compound; space group; system; method; result
Tb5Ru2O12; C2/m, no. 12; -; r²SCAN; bulk modulus 171 GPa
Bi3OTe3; P63/m, no. 176; (10-11) face, another cut; r²SCAN+rVV10; work function 3.9 eV